crystal; theory; work of separation [J/m²]; shortest distance across [Å]; contact potential [eV]
Fm-3m PrH2(111) on P63/mmc Pr(0001); r2SCAN+rVV10; 1.41; 2.37; -0.429